At the DFT (r2SCAN) level, ZrPdPtZn (I4̄m2) shows a zinc 3d occupation number per atom of 10 and a DOS-weighted average of E − EF over occupied Zn 3d states of -7.71 eV. At the DFT (r2SCAN) level, NiPdPtSn (P4/nmm) shows a nickel 3d occupation number per atom of 8.9, a DOS-weighted average of E − EF over occupied Ni 3d states of -1.62 eV, a palladium 4d occupation number per atom of 9.4, a DOS-weighted average of E − EF over occupied Pd 4d states of -3.07 eV, a platinum 5d occupation number per atom of 9.1 and a DOS-weighted average of E − EF over occupied Pt 5d states of -3.29 eV.